Simulation summary

formula & system & functional & remark & result \\
\hline
dissociation of adsorbed cyclo[CH2CHCHCHCHCH] into adsorbed C6H6 and H on the Ru(0001) surface & - & r²SCAN+rVV10//rev-vdW-DF2 & the same calculation in rev-vdW-DF2 missed its lab check & forward barrier E_a,fwd, referenced to the adsorbed reactant 0.51 eV \\
C2(ads) → 2 C(ads) on Mo(111) & - & rev-vdW-DF2 & this method missed its lab check & forward barrier E_a,fwd, referenced to the adsorbed reactant 2.05 eV \\
reaction Rh(MeCp)(chd)* → Rh(cyclo[C(CH2)CHCHCHCH])(chd)* + H* on Rh(211) & chd: 1,3-cyclohexadiene & rev-vdW-DF2 & this method missed its lab check & forward barrier E_a,fwd, referenced to the adsorbed reactant 0.46 eV; E_a,app (from the gas-phase reactant) -2.69 eV \\
reaction C2* → 2 C* on Si-terminated MnP-type RhSi(011) (axes b < a < c) & - & rev-vdW-DF2 & this method missed its lab check; the surface itself rearranges & forward barrier E_a,fwd, referenced to the adsorbed reactant 2.64 eV \\
cleavage of hydrogen from surface-bound CH3C(CH3)N, with CH3C(CH2)N and H both staying adsorbed, on TaSi2(10-12) terminated by silicon & - & RPBE//rev-vdW-DF2 & - & forward barrier E_a,fwd, referenced to the adsorbed reactant 1.51 eV \\
the reaction SiClOC(CH3)(CHC(CH3)(O))* → acac* + SiCl* on Si-terminated PtSi(011) (axes b < a < c) & acac: acetylacetonate & r²SCAN+rVV10//rev-vdW-DF2 & the same calculation in rev-vdW-DF2 missed its lab check; the barrier may be too low, as DFT didn't follow the whole path & forward barrier E_a,fwd, referenced to the adsorbed reactant 1.88 eV \\
I abstraction from adsorbed cyclo[CH(SiI2)CHCHCHCH] giving adsorbed cyclo[CH(SiI)CHCHCHCH] and adsorbed I on Si-terminated C54-TiSi2(111) & - & rev-vdW-DF2 & this method missed its lab check & forward barrier E_a,fwd, referenced to the adsorbed reactant 0.12 eV \\
dissociation of adsorbed SiH2Cl into adsorbed SiHCl and H on Cu(111) & - & rev-vdW-DF2 & this method missed its lab check & forward barrier E_a,fwd, referenced to the adsorbed reactant 0.30 eV \\
Al(CH3)2ClF* → Al(CH3)2F* + Cl* on Al/Ir-terminated IrAl(110) & - & rev-vdW-DF2 & this method missed its lab check; only an estimate, as no saddle converged & forward barrier E_a,fwd, referenced to the adsorbed reactant 0.50 eV \\
elementary step CH3CH2C* → CH3CHC* + H* on the N-terminated (10-11) surface of ε-phase TaN & - & RPBE//rev-vdW-DF2 & the barrier may be too low, as DFT didn't follow the whole path & forward barrier E_a,fwd, referenced to the adsorbed reactant 0.57 eV \\
cleavage of hydrogen from surface-bound CH3NCH2, with CH3NCH and H both staying adsorbed, on NiSi2(111) terminated by silicon & - & rev-vdW-DF2 & this method missed its lab check & forward barrier E_a,fwd, referenced to the adsorbed reactant 0.84 eV; E_a,app (from the gas-phase reactant) -0.51 eV \\
dissociation of BN(C(CH3)(NCH3))(CH3)* into Me-amd* and B* on the Ir(111) surface & Me-amd: N,N'-dimethylacetamidinate & optB88-vdW//rev-vdW-DF2 & the same calculation in rev-vdW-DF2 missed its lab check & forward barrier E_a,fwd, referenced to the adsorbed reactant 1.49 eV \\
breakdown of AlH(CH3)2 already adsorbed on Al-terminated θ-CuAl2(001) into co-products AlH(CH3)* and CH3* & - & RPBE//rev-vdW-DF2 & - & forward barrier E_a,fwd, referenced to the adsorbed reactant 0.28 eV; E_a,app (from the gas-phase reactant) -0.69 eV \\
the reaction Co(CO)3(NO)* → Co(CO)2(NO)* + CO* on Si-terminated CoSi2(111) precovered with 16.1 Si per nm² & 1.12 nm² cell & r²SCAN+rVV10//rev-vdW-DF2 & the same calculation in rev-vdW-DF2 missed its lab check on clean surfaces' barriers & forward barrier E_a,fwd, referenced to the adsorbed reactant 1.26 eV; reverse E_a relative to isolated adsorbed products 0.66 eV; E_a,app (from the gas-phase reactant) 0.17 eV \\
reaction Ni(cyclo[CCHCHCHCH])(Cp)* → Ni(Cp)* + cyclo[CCHCHCHCH]* on Al/Ni-terminated NiAl(110) & - & optB88-vdW//rev-vdW-DF2 & the same calculation in rev-vdW-DF2 missed its lab check; the saddle has no imaginary mode on a rigid slab & forward barrier E_a,fwd, referenced to the adsorbed reactant 0.37 eV \\
surface reaction N2(ads) → 2 N(ads) on Si-terminated MoSi2(112) (tetragonal phase) & - & rev-vdW-DF2 & this method missed its lab check; the surface itself rearranges & forward barrier E_a,fwd, referenced to the adsorbed reactant 1.03 eV; E_a,app (from the gas-phase reactant) 0.91 eV \\
Rh(C2H5)F* → Rh(C2H5)* + F* on Al/Rh-terminated RhAl(110) & - & RPBE//rev-vdW-DF2 & - & forward barrier E_a,fwd, referenced to the adsorbed reactant 0.23 eV \\
cleavage of oxygen from surface-bound RuO4, with RuO3 and O both staying adsorbed, on RuAl(100) terminated by aluminum & - & RPBE//rev-vdW-DF2 & the surface itself rearranges; the barrier may be too low, as DFT didn't follow the whole path & forward barrier E_a,fwd, referenced to the adsorbed reactant 0.73 eV \\
decomposition of surface-bound SiBr2N(CH3)2 to surface-bound N(CH3)2 and SiBr2 on silicon-terminated NbSi2(10-12) & - & r²SCAN+rVV10//rev-vdW-DF2 & the same calculation in rev-vdW-DF2 missed its lab check & forward barrier E_a,fwd, referenced to the adsorbed reactant 0.60 eV \\
the reaction Mo(Cp)* → Mo(cyclo[CCHCHCHCH])* + H* on Si-terminated Mo3Si(110) & - & rev-vdW-DF2 & this method missed its lab check & forward barrier E_a,fwd, referenced to the adsorbed reactant 1.63 eV \\
elementary step cyclo[CH2CH2CHCHCH]* → CpH* + H* over W(110) & - & r²SCAN+rVV10//rev-vdW-DF2 & the same calculation in rev-vdW-DF2 missed its lab check & forward barrier E_a,fwd, referenced to the adsorbed reactant 0.16 eV \\
reaction CH* → C* + H* on Si-terminated ZrSi2(021) (axes c < a < b) & - & optB88-vdW//rev-vdW-DF2 & the same calculation in rev-vdW-DF2 missed its lab check & forward barrier E_a,fwd, referenced to the adsorbed reactant 1.60 eV \\
TiF* → Ti* + F* on Al-terminated Al3Ti(110) & - & RPBE//rev-vdW-DF2 & - & forward barrier E_a,fwd, referenced to the adsorbed reactant 1.22 eV \\
the reaction Hf(NH)* → Hf* + NH* on Hf/N-terminated HfN(100) & - & r²SCAN+rVV10//rev-vdW-DF2 & the same calculation in rev-vdW-DF2 missed its lab check; the program warned about an electronic state & forward barrier E_a,fwd, referenced to the adsorbed reactant 2.21 eV \\
CH3C(CH2)NH2* → CH3C(CH2)NH* + H* on Ni/Si-terminated NiSi(111) & - & rev-vdW-DF2 & this method missed its lab check & forward barrier E_a,fwd, referenced to the adsorbed reactant 1.23 eV; E_a,app (from the gas-phase reactant) -1.08 eV \\
reaction TiCp(NH)* → TiCpN* + H* on N/Ti-terminated TiN(100) & - & RPBE//rev-vdW-DF2 & the barrier may be too low, as DFT didn't follow the whole path & forward barrier E_a,fwd, referenced to the adsorbed reactant 1.19 eV \\